Calculated properties

At the WC level, SnC (P42/mnm, tetragonal) shows a computed electronic band gap of 1.03 eV.
At the TM level, K3LuBr6 (C2/m, monoclinic) shows a computed electronic band gap of 4.46 eV.
According to optB88-vdW, LaPt (Cmcm, orthorhombic) has a computed electronic band gap of 0.00 eV. In experiments on it, the band gap is 0 eV (a metal, no gap).
According to HSE06, Li5InO4 (P2/m, monoclinic) has a computed electronic band gap of 5.03 eV.